Simulation summary

Within DFT-r2SCAN, intermetallic MnPd11 in Immm (ferromagnetic (001) sheets with alternating magnetization) is found to have a net spin moment of 0.00 μB per atom.